As measured, Zn0.6Mg0.4O (alloy, wurtzite, P63mc) has an optical gap of 4.35 eV (film, 298 K, approximate, excitonic absorption edge, barrier layers, optical transmittance). We ran DFT (PBEsol) on Mg2Zn3O5 (space group Imm2) (+1% biaxial strain in the (001) plane, other dimensions held) and found that its calculated direct band gap is 1.326 eV.

When GaN (P63mc) is measured, the band gap is 3.4 eV (2H). When wurtzite GaN (space group P63mc) is calculated with GW (G₀W₀@PBE), the calculated direct band gap is 3.120 eV.